- Cu₂La₂SrO₇ in I4mm: r²SCAN shear modulus 90 GPa, Young's modulus 227 GPa